Q: What does DFT (r2SCAN) give for Ir3Si2 (P-3m1, No. 164) (remark: without LO-TO splitting)?
A: The highest Γ-point phonon frequency is 389 cm-1.

Task: estimate the r2SCAN+rVV10 and r2SCAN result for La3CuSnSe7 (P63, No. 173).
Answer: dimensionless Fröhlich coupling strength for electrons 1.37, electron polaron binding energy E_p 30 meV, e⁻ polaron eff. mass 0.91 m_0, α_h 1.69, E_b (hole polaron) 36 meV and polaron-renormalized hole effective mass 1.3 m_0

Q: What does r2SCAN + SOC give for mobile holes (h⁺) in LaAl3O6 (C2/c, No. 15)?
A: The S (300 K, doping 1e+18 cm⁻³) is 653 μV/K, the S (300 K, doping 1e+19 cm⁻³) is 456 μV/K, the S (300 K, doping 1e+20 cm⁻³) is 263 μV/K and the S (300 K, doping 1e+21 cm⁻³) is 96 μV/K.

Q: What does r2SCAN + SOC give for electron carriers in MgB4 (magnesium tetraboride) (Pnma, No. 62) (remark: The undoped crystal's own electrons and holes change the coefficient by 10 μV/K or more up to 10¹⁹ per cm³ at 600 K and up to 10¹⁹ at 900 K, and the second set's often at heavier doping and lower temperature too. Those values, of which some even have their sign reversed, hang on the gap, and on giving electrons and holes the same relaxation time. r2SCAN usually makes a gap too narrow. HSE06 gives these bands a gap of 0.67 eV)?
A: The S (600 K, doping 1e+18 cm⁻³) is -229 μV/K, the S (600 K, doping 1e+19 cm⁻³) is -439 μV/K, the S (600 K, doping 1e+20 cm⁻³) is -256 μV/K and the S (600 K, doping 1e+21 cm⁻³) is -87 μV/K.

Q: What does r2SCAN+rVV10 give for NiPSe3 (C2/m) (at 300 K)?
A: The upper cut-off frequency enclosing 50% of the integrated spectral thermal conductivity κ(ω) is 48 cm-1 and the upper cut-off frequency enclosing 90% of the integrated spectral thermal conductivity κ(ω) is 98 cm-1.

Task: estimate the HSE06 + SOC result for electrons in CdP4 (P21/c).
Answer: maximum power factor divided by relaxation time at 300 K 7.6 ×10¹⁰ W/(m K² s), maximum power factor divided by relaxation time at 600 K 21 ×10¹⁰ W/(m K² s) and maximum power factor divided by relaxation time at 900 K 39 ×10¹⁰ W/(m K² s)

Q: What does r2SCAN+rVV10 give for NbSe2Br2 (C2/m)?
A: The phonon free energy at 50 K is 29 meV/atom, the phonon free energy at 100 K is 24 meV/atom, the phonon free energy at 200 K is 2 meV/atom, the phonon free energy at 298 K is -30 meV/atom, the phonon free energy at 600 K is -172 meV/atom and the phonon free energy at 1000 K is -421 meV/atom.

Task: estimate the DFT (r2SCAN) result for BaYAgS3 (Cmcm) (at 600 K).
Answer: 50% thermal conductivity accumulation frequency at 100 nm grain size 57 cm-1 and 90% thermal conductivity accumulation frequency at 100 nm grain size 143 cm-1

Q: What does DFT (r2SCAN) give for RuAsP (Pmn21, No. 31)?
A: The rms atomic displacement of ruthenium per Cartesian direction at 298 K is 0.049 angstrom, the rms atomic displacement of arsenic per Cartesian direction at 298 K is 0.058 angstrom and the rms atomic displacement of phosphorus per Cartesian direction at 298 K is 0.059 angstrom.

Q: What does r2SCAN+rVV10 give for HgZnSeS (R3m, No. 160) (for T = 300 K)?
A: The cubic anharmonicity of the forces at classical thermal amplitudes as a percentage of the harmonic term is 24, the percent of heat-carrying phonon scattering due to four-phonon processes is 36 and the 100 × κ_C/(κ_P + κ_C) is 5.

Task: estimate the r2SCAN and r2SCAN+rVV10 result for BaSnS3 (Pnma).
Answer: static relative permittivity 15.7

Task: estimate the DFT (r2SCAN) result for zincblende beryllium sulphide (F-43m, No. 216).
Answer: ⟨ħω_LO⟩ 84 meV

Task: estimate the DFT (r2SCAN) result for KSmP4O12 (C2/c, No. 15) (for T = 300 K).
Answer: 50% thermal conductivity accumulation frequency at 100 nm grain size 63 cm-1 and 90% thermal conductivity accumulation frequency at 100 nm grain size 484 cm-1

Q: What does DFT (r2SCAN) give for Tl3AsO4 (thallium(I) arsenate) (P63, No. 173)?
A: The static relative permittivity is 12.1.

Q: What does r2SCAN + SOC give for HgCdTe2 (P3m1) (remark: The undoped crystal's own electrons and holes change the coefficient by 10 μV/K or more up to 10¹⁹ per cm³ at 300 K, up to 10¹⁹ at 600 K and up to 10²⁰ at 900 K, and the second set's often at heavier doping and lower temperature too. Those values, of which some even have their sign reversed, hang on the gap, and on giving electrons and holes the same relaxation time. r2SCAN usually makes a gap too narrow. HSE06 gives these bands a gap of 0.34 eV)?
A: The undoped Seebeck coefficient at 300 K is -99 μV/K, the undoped Seebeck coefficient at 600 K is -87 μV/K and the undoped Seebeck coefficient at 900 K is -81 μV/K.

Task: estimate the HSE06 + SOC result for holes in ceria (CeO2) (Fm-3m).
Answer: S (300 K, doping 1e+18 cm⁻³) 753 μV/K, S (300 K, doping 1e+19 cm⁻³) 555 μV/K, S (300 K, doping 1e+20 cm⁻³) 358 μV/K and S (300 K, doping 1e+21 cm⁻³) 172 μV/K